r2SCAN meta-GGA gives (TiO2)0.5(ZrO2)0.5 glass (remark: a learned potential made the glass) a static dielectric constant ε_0 of 26.880.